Calculated properties

We ran r²SCAN+rVV10 on K3Nd3US8 (potassium neodymium uranium sulfide) (space group R-3m) and found that its formation energy per atom is -2.06 eV atom⁻¹.
When CaGaSn intermetallic (space group P3m1) is calculated with r²SCAN, the formation energy per atom is -0.53 eV atom⁻¹.